Calculated properties

- H_i near the HfO2/SiO2/Si0.75Ge0.25(001) interface (Si0.75Ge0.25 strained to Si), 0.6 Å into the Si0.75Ge0.25 from interface 1, the upper (001) face of Si0.75Ge0.25 against SiO2, bonded to 2 Si at charge +1, bonded to 1 Si at charge -1: HISS (remark: one site in one model; a metastable level in HSE06; its rebonding leaves an atom further out short of a bond; the same calculation in HSE06 missed its lab check) Fermi level position above the Si0.75Ge0.25 VBM where the stable charge state changes between 0 and -1 0.55 eV
- vacancy on the Si site near the interface of SiO2 and relaxed Si0.75Ge0.25 (001), 7.9 Å into the Si0.75Ge0.25 from interface 1, at a site bonded to 1 Ge + 3 Si: HISS (remark: one site in one model; the same calculation in HSE06 missed its lab check) Fermi level position above the Si0.75Ge0.25 VBM where the stable charge state changes between +1 and 0 0.28 eV
- W on Si's site near the interface of pseudomorphic Si0.75Ge0.25 on Si(001), 2.0 Å into the Si from interface 1, at a site bonded to 4 Si: HISS (remark: one site in one model) Fermi level position above the Si0.75Ge0.25 VBM where the stable charge state changes between 0 and -1 1.11 eV